Calculated properties

Within DFT-r2SCAN, Pb substituting for Ga in MnGaGe [P4/nmm] (1 in 8) is found to have a substitution energy of 1.3 eV.
Within DFT-r2SCAN, bismuth replacing hafnium (Bi<sub>Hf</sub>) in HfNb<sub>4</sub>MoN<sub>6</sub> [R3, no. 146] (1/4 substitution) (remark: doubtful) is found to have a substitution energy of 8.3 eV.
Tungsten replacing tin (W<sub>Sn</sub>) in CZTS [I-42m, no. 121] (1/5 substitution) was studied in optB86b-vdW (remark: doubtful: it includes the strain energy of another functional's geometry), where its substitution energy equals 1.5 eV.
Tellurium replacing mercury (Te<sub>Hg</sub>) in wurtzite-stannite Cu<sub>2</sub>HgSiSe<sub>4</sub> (1/4 substitution) was studied in DFT-r2SCAN, where its substitution energy equals 1.9 eV.
Within DFT-HSE06, Cd substituting for Cu in Cu2O3 [Fdd2] (1 in 12) is found to have a substitution energy of 0.5 eV.
Within DFT-HSE06, Hf substituting for Ta (site 3 of 3) in Ta3WO6 [R3] (1 in 12) (remark: doubtful: the cells may differ in a second way, such as a distortion that only some of them made, so their differences needn't come from the stated change) is found to have a substitution energy of -3.2 eV.
Within DFT-r2SCAN, niobium replacing germanium (Nb<sub>Ge</sub>) in thortveitite-type scandium pyrogermanate [C2/m, no. 12] (1/6 substitution) is found to have a substitution energy of -1.6 eV.
Within DFT-HSE06, tantalum replacing iron (Ta<sub>Fe</sub>) in R-phase bismuth ferrite (1/6 substitution) (remark: doubtful: it includes the strain energy of another functional's geometry) is found to have a substitution energy of -2.9 eV.
Silver replacing zinc (Ag<sub>Zn</sub>) in Be<sub>2</sub>ZnTe<sub>3</sub> [Cc, no. 9] (1/6 substitution) was studied in DFT-HSE06 (remark: doubtful: it includes the strain energy of another functional's geometry), where its substitution energy equals 1.8 eV.
Within DFT-PBEsol, zinc replacing silver (Zn<sub>Ag</sub>) in CaAg<sub>2</sub>Se<sub>2</sub> [P-3m1, no. 164] (1/12 substitution) is found to have a substitution energy of 0.6 eV.
Ba substituting for Ca (site 2 of 3) in SrCa3Hf4O12 [Pm] (1 in 6) was studied in rev-vdW-DF2 (remark: doubtful: it includes the strain energy of another functional's geometry), where its substitution energy equals 0.6 eV.
Within DFT-r2SCAN, Hf substituting for Al in monoclinic AlNbO4 [C2/m] (1 in 6) (remark: doubtful) is found to have a substitution energy of 0.2 eV.